Calculated properties

The reaction O-AlEt(OH)* + H2O → O-Al(OH)2* + C2H6 (co-reactant's ligand exchange; following O-H* + AlEt3 → O-AlEt2* + C2H6 and then O-AlEt2* + H2O → O-AlEt(OH)* + C2H6; the grafted Al is bonded to one O and one OH of the surface) on low-cristobalite SiO₂(101) carrying 4.9 single (Q³) SiOH groups per 100 Å² (1.63 nm² cell) was studied in HSE06-D3(BJ)//r2SCAN+rVV10, where its E_LUMO − E_vac of the slab after reaction, with any gaseous byproduct removed equals -1.29 eV.